Simulation summary

DFT (LDA) run on Cu3Au-type Ni3Sn finished: ΔHf = -0.2 eV atom⁻¹ [measured: Ni3Sn (LT, P63/mmc): formation enthalpy -93.8 kJ/mol (298 K)]
GW (G₀W₀@PBE) run on AlBP2 (R3m) finished: calculated minimum direct energy gap = 2.317 eV
WC run on ZrTaCu2 (P-6m2, #187) finished: mean density of states in a window of roughly ±0.2 eV centred on EF = 0.627 states/eV per atom
DFT-r2SCAN run on Hf3ZrN4 (P-6m2) (remark: doubtful) finished: mean density of states in a window of roughly ±0.2 eV centred on EF = 0.263 states/eV per atom